First-principles data

AgBiOCl2 [Cmcm, No. 63]; r2SCAN+rVV10 (remark: doubtful: differences from other cells or methods may come from unequal k-meshes, smearings or other settings); harmonic mean of the directional hole effective masses: 2.071 m₀